When SrSnSe2 [Pmc21] is calculated with vdW-DF, the energy of formation is -1.5 eV/atom.
When HfZr6In [Amm2] is calculated with r2SCAN+SOC (remark: doubtful: it includes the strain energy of another functional's geometry), the energy of formation is -0.1 eV/atom.